[MS2] GaAl5SbAs5 (space group P3m1): electron band mass = 0.14 mₑ
[r2SCAN] SrGeF6 (space group Fm-3m): electron band mass = 0.65 mₑ
[MGGAC] MgCaTe2 (space group R-3m): electron band mass = 0.40 mₑ
[r2SCAN] InLiNa4O4 (space group C2): electron band mass = 0.39 mₑ